{"compound": "glassy InGaZnO₄", "system": "Ga atom (neighbours O at 1.85, 1.85 and 1.90 Å; H at 1.60 Å; nearest metal Zn at 3.05 Å; 1.6 Å from the defect) at an O vacancy holding one H (charge +1; as H on metal; the missing O was bonded to 1 Ga and 2 Zn; nearest metals Ga at 1.7 Å, Zn at 2.2 Å, Zn at 2.3 Å, Ga at 3.2 Å and Ga at 3.4 Å)", "method": "DFT (r2SCAN)", "remark": "not checked against measurements; a learned potential made the glass; without the cell's charged background, about 0.2 eV higher per unit of positive charge; with the core hole its sign may differ", "Ga 1s binding energy shift without final-state effects, relative to the Ga average in the defect-free film [eV]": 0.19, "initial-state ΔBE(Ga 1s) vs. the same atom without the defect [eV]": 0.52}